## PrRhGe3 (space group I4mm)
HSE06 results
intrinsic carrier density at 300 K: 3.4e+21 cm⁻³
intrinsic carrier density at 600 K: 3.4e+21 cm⁻³
intrinsic carrier density at 900 K: 3.4e+21 cm⁻³

## Ag2HgSiSe2S2 (space group C2)
HSE06+SOC results
intrinsic carrier density at 900 K: 2e+16 cm⁻³